According to rev-vdW-DF2, the Ru(10-11) surface step from RuO(acac)* to Ru(acac)* + O* (acac: acetylacetonate) has a Ru-O separation at the saddle point for the dissociating bond of 2.61 Å, a ν‡ (magnitude of the imaginary frequency, fixed slab) of 153 cm⁻¹, a net Bader charge on the adsorbate in the activated complex of -1.21 e and a ΔE_ZPE‡ for the forward reaction of -0.04 eV.